one Mg adatom at the A step of Hf(0001), the step with a square microfacet by transition-state theory on r2SCAN+rVV10 with PBEsol's prefactor (remark: this method missed its lab check on barriers; the slab's magnetism may be an artefact; the prefactor is assumed, and may be tenfold off) => per-path rate constant for interlayer exchange down the step at 25 °C 1.3e-09 s⁻¹, per-path rate constant for interlayer exchange down the step at 100 °C 2.5e-05 s⁻¹, per-path rate constant for interlayer exchange down the step at 250 °C 1.9 s⁻¹, per-path rate constant for interlayer exchange down the step at 400 °C 970 s⁻¹
single Ni atom adsorbed at the B step edge (triangular microfacet) of Ir(111) by transition-state theory on RPBE with r2SCAN+rVV10's prefactor (remark: the same calculation in r2SCAN+rVV10 missed its lab check on barriers; the prefactor is assumed, and may be tenfold off) => per-path rate constant for interlayer exchange down the step at 25 °C 0.0011 s⁻¹, per-path rate constant for interlayer exchange down the step at 100 °C 1.3 s⁻¹, per-path rate constant for interlayer exchange down the step at 250 °C 4600 s⁻¹, per-path rate constant for interlayer exchange down the step at 400 °C 420000 s⁻¹
one Ti adatom at the A step of Rh(111), the step with a square microfacet by transition-state theory on RPBE with PBEsol's prefactor (remark: the same calculation in r2SCAN+rVV10 missed its lab check on barriers; the prefactor is assumed, and may be tenfold off) => per-path rate constant for interlayer exchange down the step at 25 °C 1.7e+07 s⁻¹, per-path rate constant for interlayer exchange down the step at 100 °C 1.9e+08 s⁻¹, per-path rate constant for interlayer exchange down the step at 250 °C 3.1e+09 s⁻¹, per-path rate constant for interlayer exchange down the step at 400 °C 1.4e+10 s⁻¹
a single Ti adatom at a close-packed step of Nb(110) by transition-state theory on r2SCAN+rVV10 with PBEsol's prefactor (remark: this method missed its lab check on barriers; functionals disagree on its spin; the slab's magnetism may be an artefact; the prefactor is assumed, and may be tenfold off) => per-path rate constant for interlayer exchange down the step at 25 °C 940 s⁻¹, per-path rate constant for interlayer exchange down the step at 100 °C 67000 s⁻¹, per-path rate constant for interlayer exchange down the step at 250 °C 8.7e+06 s⁻¹, per-path rate constant for interlayer exchange down the step at 400 °C 1.3e+08 s⁻¹
single Au atom adsorbed at the B step edge (triangular microfacet) of Ti(0001) by transition-state theory on RPBE with PBEsol's prefactor (remark: the same calculation in r2SCAN+rVV10 missed its lab check on barriers; the prefactor is assumed, and may be tenfold off) => per-path rate constant for interlayer exchange down the step at 25 °C 50000 s⁻¹, per-path rate constant for interlayer exchange down the step at 100 °C 1.6e+06 s⁻¹, per-path rate constant for interlayer exchange down the step at 250 °C 8.3e+07 s⁻¹, per-path rate constant for interlayer exchange down the step at 400 °C 7.4e+08 s⁻¹
a single In adatom at a close-packed step of Ni(100) by transition-state theory on RPBE (remark: the same calculation in r2SCAN+rVV10 missed its lab check on barriers; the prefactor is assumed, and may be tenfold off) => per-path rate constant for interlayer exchange down the step at 25 °C 0.0010 s⁻¹, per-path rate constant for interlayer exchange down the step at 100 °C 1.2 s⁻¹, per-path rate constant for interlayer exchange down the step at 250 °C 3800 s⁻¹, per-path rate constant for interlayer exchange down the step at 400 °C 330000 s⁻¹
single Co atom adsorbed at the B step edge (triangular microfacet) of Au(111) by transition-state theory on PBEsol with r2SCAN+rVV10's prefactor (remark: the same calculation in r2SCAN+rVV10 missed its lab check on barriers; the prefactor is assumed, and may be tenfold off) => per-path rate constant for interlayer exchange down the step at 25 °C 3.3e+10 s⁻¹, per-path rate constant for interlayer exchange down the step at 100 °C 7.2e+10 s⁻¹
single Zr adatom at a close-packed step of fcc Co(100) by transition-state theory on r2SCAN+rVV10 with RPBE's prefactor (remark: this method missed its lab check on barriers; the prefactor is assumed, and may be tenfold off) => per-path rate constant for interlayer exchange down the step at 25 °C 15000 s⁻¹, per-path rate constant for interlayer exchange down the step at 100 °C 600000 s⁻¹, per-path rate constant for interlayer exchange down the step at 250 °C 4.1e+07 s⁻¹, per-path rate constant for interlayer exchange down the step at 400 °C 4.3e+08 s⁻¹
single bismuth adatom at a close-packed step of Mo(110) by transition-state theory on PBEsol with r2SCAN+rVV10's prefactor (remark: the same calculation in r2SCAN+rVV10 missed its lab check on barriers; the prefactor is assumed, and may be tenfold off) => per-path rate constant for interlayer exchange down the step at 25 °C 3.7e-06 s⁻¹, per-path rate constant for interlayer exchange down the step at 100 °C 0.013 s⁻¹, per-path rate constant for interlayer exchange down the step at 250 °C 130 s⁻¹, per-path rate constant for interlayer exchange down the step at 400 °C 23000 s⁻¹
single Sb atom adsorbed at the B step edge (triangular microfacet) of Ag(111) by transition-state theory on RPBE with r2SCAN+rVV10's prefactor (remark: the same calculation in r2SCAN+rVV10 missed its lab check on barriers; the prefactor is assumed, and may be tenfold off; only a scale, as the barrier is under 3 kT) => per-path rate constant for interlayer exchange down the step at 25 °C 3.5e+11 s⁻¹, per-path rate constant for interlayer exchange down the step at 100 °C 4.9e+11 s⁻¹, per-path rate constant for interlayer exchange down the step at 250 °C 7.1e+11 s⁻¹, per-path rate constant for interlayer exchange down the step at 400 °C 8.7e+11 s⁻¹
one Mn adatom at the A step of Zn(0001), the step with a square microfacet by transition-state theory on r2SCAN+rVV10 (remark: this method missed its lab check on barriers; the adatom is metastable, as it's lower once it enters or rearranges the surface; the prefactor is assumed, and may be tenfold off) => per-path rate constant for interlayer exchange down the step at 25 °C 1.2e+11 s⁻¹
isolated Al adatom at an Zn-alloyed A-type step edge on Al(111) (Zn in alternate edge sites) by transition-state theory on r2SCAN+rVV10 (remark: this method missed its lab check on barriers; the adatom is metastable, as it's lower once it enters or rearranges the surface; the added element's arrangement is assumed; the prefactor is assumed, and may be tenfold off; only a scale, as the barrier is under 3 kT) => per-path rate constant for interlayer exchange down the step at 25 °C 3e+12 s⁻¹, per-path rate constant for interlayer exchange down the step at 100 °C 3e+12 s⁻¹, per-path rate constant for interlayer exchange down the step at 250 °C 2.9e+12 s⁻¹, per-path rate constant for interlayer exchange down the step at 400 °C 2.9e+12 s⁻¹
a single Al adatom at a close-packed step of Pt(100) by transition-state theory on r2SCAN+rVV10 (remark: this method missed its lab check on barriers; the program warned about an electronic state; the prefactor is assumed, and may be tenfold off) => per-path rate constant for interlayer exchange down the step at 25 °C 1200 s⁻¹, per-path rate constant for interlayer exchange down the step at 100 °C 110000 s⁻¹, per-path rate constant for interlayer exchange down the step at 250 °C 2e+07 s⁻¹, per-path rate constant for interlayer exchange down the step at 400 °C 3.7e+08 s⁻¹
single tin adatom at a close-packed step of V(110) by transition-state theory on RPBE with PBEsol's prefactor (remark: the same calculation in r2SCAN+rVV10 missed its lab check on barriers; the prefactor is assumed, and may be tenfold off) => per-path rate constant for interlayer exchange down the step at 25 °C 2.6e+07 s⁻¹, per-path rate constant for interlayer exchange down the step at 100 °C 2.1e+08 s⁻¹, per-path rate constant for interlayer exchange down the step at 250 °C 2.4e+09 s⁻¹, per-path rate constant for interlayer exchange down the step at 400 °C 9.1e+09 s⁻¹
one Hf adatom at the A step of Os(0001), the step with a square microfacet by transition-state theory on RPBE with r2SCAN+rVV10's prefactor (remark: the same calculation in r2SCAN+rVV10 missed its lab check on barriers; the prefactor is assumed, and may be tenfold off) => per-path rate constant for interlayer exchange down the step at 25 °C 0.00062 s⁻¹, per-path rate constant for interlayer exchange down the step at 100 °C 0.81 s⁻¹, per-path rate constant for interlayer exchange down the step at 250 °C 2900 s⁻¹, per-path rate constant for interlayer exchange down the step at 400 °C 270000 s⁻¹
single Pt atom adsorbed at the B step edge (triangular microfacet) of Pd(111) by transition-state theory on r2SCAN+rVV10 with PBEsol's prefactor (remark: this method missed its lab check on barriers; the adatom is metastable, as it's lower once it enters or rearranges the surface; the slab's magnetism may be an artefact; the prefactor is assumed, and may be tenfold off) => per-path rate constant for interlayer exchange down the step at 25 °C 4.3e+09 s⁻¹, per-path rate constant for interlayer exchange down the step at 100 °C 1.4e+10 s⁻¹, per-path rate constant for interlayer exchange down the step at 250 °C 5.6e+10 s⁻¹